formula, space group, system, functional, result
C22H14N2, P21/c, -, r2SCAN0, calculated Eg 3.7 eV
NbRuCo, P63/mmc, -, SevenNet-l3i5 (machine-learned potential), average volume per atom 14 A^3/atom
ScInS2, P63/mmc, -, HSE, electron effective mass m* 0.40 m0
TaOI3 (tantalum oxytriiodide), C2/m, -, HSE06+D3(BJ), calculated direct band gap 1.831 eV
K3SbO4, Imm2, -, GGA-PBEsol, heat of formation -1.5 eV/atom
Ti4N3, I4/mmm, -, SevenNet-0 (machine-learned potential), average volume per atom 11 A^3/atom
Cd3Hg2S3Te2, I-4m2, -1.2% strain applied along the [001] axis, GGA-PBEsol, average volume per atom 28 A^3/atom
Rb2MoF6, P-3m1, at the lattice parameters of Cs2MoF6, HSE12s, magnetization M 0.2 μ_B/atom